F6 Sn1 Sr1 [R-3m] by MACE-MPA-0 (machine-learned potential) (remark: doubtful: the cell is unstable against strain in DFT) → C11 35.16 GPa, C12 72.03 GPa, C13 29.34 GPa, C33 100.9 GPa, C44 9.93 GPa
Ge1 O8 Pb1 S2 [R-3m] by MACE-MPA-0 (machine-learned potential) → C11 71.45 GPa, C12 29.02 GPa, C13 56.18 GPa, C33 132.5 GPa, C44 -23.97 GPa
La [Im-3m] by PET-OMat-S (machine-learned potential) (remark: doubtful: the cell is unstable against strain in DFT) → C11 -26.46 GPa, C12 45.76 GPa, C44 7.84 GPa [experimental value: C44 10 GPa (bcc, bcc phase, stabilised by temperature)]
C4Cl3CoO4Si [R3] by PET-OMAD-S+D3(BJ) (machine-learned potential) → C11 9.63 GPa, C12 9.40 GPa, C13 1.21 GPa, C33 20.33 GPa, C44 3.07 GPa
NbNi2Sn [Fm-3m] by CHGNet 0.3.0 (machine-learned potential) → C11 125.3 GPa, C12 137.8 GPa, C44 17.76 GPa
B1 La1 Pd3 [Pm-3m] by DFT (PBEsol) (remark: doubtful: the cell is unstable against strain in DFT) → C11 200.9 GPa, C12 117.2 GPa, C44 -33.45 GPa
Cr4 V5 [I4/mmm] by SevenNet-0 (machine-learned potential) → C11 303.5 GPa, C12 176.9 GPa, C13 171.7 GPa, C33 280.2 GPa, C44 -36.65 GPa
Al1 Ba1 Ir1 Zr1 [F-43m] by DFT-LDA (remark: doubtful: the cell is unstable against strain in DFT) → C11 156.8 GPa, C12 94.98 GPa, C44 -17.05 GPa
AgHoO2 [R-3m] by SevenNet-0 (machine-learned potential) (remark: not the ground state) → C11 205.2 GPa, C12 102.1 GPa, C13 68.19 GPa, C33 113.3 GPa, C44 -12.92 GPa
Au4 In1 Pt1 [P-6m2] by MACE-MPA-0 (machine-learned potential) → C11 157.1 GPa, C12 148.1 GPa, C13 85.00 GPa, C33 217.5 GPa, C44 -0.68 GPa
Ba1 H1 I1 Se1 [P63mc], on the lattice of BaHSI by DFT (PBEsol) → C11 25.44 GPa, C12 27.81 GPa, C13 16.04 GPa, C33 23.87 GPa, C44 10.98 GPa
Ca6 Eu1 [R-3] by PET-OMat-S (machine-learned potential) → C11 29.05 GPa, C12 10.20 GPa, C13 5.13 GPa, C33 34.45 GPa, C44 4.27 GPa
Ti2CoCuAl4 [R-3m] by EAM (force field) → C11 75.69 GPa, C12 47.64 GPa, C13 28.26 GPa, C33 92.61 GPa, C44 -7.29 GPa
Ba2ZrO2Se2 [I4/mmm], on the lattice of Sr2ZrO2Se2 by SevenNet-0 (machine-learned potential) → C11 223.7 GPa, C12 124.1 GPa, C13 53.08 GPa, C33 171.7 GPa, C44 -3.63 GPa
S1 Ti1 [I41md] by GFN1-xTB (tight binding) → C11 102.2 GPa, C12 126.5 GPa, C13 61.75 GPa, C33 142.4 GPa, C44 44.10 GPa
H5 In1 Na2 [P4/mmm] by N12 (remark: doubtful: the cell is unstable against strain in DFT) → C11 36.41 GPa, C12 0.77 GPa, C13 9.06 GPa, C33 77.42 GPa, C44 -7.09 GPa
Br2 Pt1 [Pa-3], on the lattice of PdBr2 by PET-OMat-S (machine-learned potential) → C11 -180.9 GPa, C12 192.2 GPa, C44 -6.44 GPa
rock-salt InAs [Fm-3m] by DFT-LDA (remark: doubtful) → C11 162.1 GPa
Sn2 Y1 [I41/amd] by DFT (PBEsol) (remark: doubtful: the cell is unstable against strain in DFT) → C11 91.47 GPa, C12 47.47 GPa, C13 38.10 GPa, C33 105.5 GPa, C44 -26.31 GPa
Ag9 Ni1 Ta2 [P4/mmm], on the lattice of Ta2Pt9Ni by EAM (force field) → C11 210.1 GPa, C12 213.6 GPa, C13 186.1 GPa, C33 213.1 GPa, C44 92.67 GPa
B1 In3 Sb4 [P4/mmm] by PET-MAD-S 1.6 (machine-learned potential) → C11 77.38 GPa, C12 38.04 GPa, C13 20.57 GPa, C33 79.02 GPa, C44 -17.46 GPa
As3 Be4 Na1 [P4/mmm] by DFT (r2SCAN) (remark: doubtful: the cell is unstable against strain in DFT) → C11 157.5 GPa, C12 2.69 GPa, C13 16.09 GPa, C33 81.37 GPa, C44 -8.35 GPa
Ga2 Ir3 Ti1 [P4/mmm], at 5 GPa by hybrid DFT (HSE06) (remark: doubtful) → C11 507.3 GPa, C12 123.8 GPa
Ga3 Y1 [I4/mmm] by DFT (PBEsol) (remark: doubtful: the cell is unstable against strain in DFT) → C11 130.2 GPa, C12 43.00 GPa, C13 57.43 GPa, C33 130.7 GPa, C44 55.71 GPa